r²SCAN+rVV10 gives the etch step Cl2(g) → Cl (on a further Ge) + Cl (on a further Si), with the surface's Si-Ge parted (the first reaction of Cl2 near the Si-Ge dimer bond of (*Ge)2(*GeH)SiH) on Si0.5Ge0.5(100) 2×1 with a single H bonded to each dimer atom (near the site: one Ge atom starts bonded to H at 1.54, Si at 2.40, Si at 2.41, Si at 2.44 Å, 1.22 nm² cell) (remark: one random arrangement of the alloy) a zero-point correction to the activation barrier from the adsorbed state of 0.00 eV, a ΔZPE‡ (separated reactants → TS) of 0.01 eV, a zero-point energy correction to the pre-reaction adsorption energy of 0.02 eV and a reaction ZPE change, ΔZPE_rxn (product minus separated reactants) of 0.03 eV.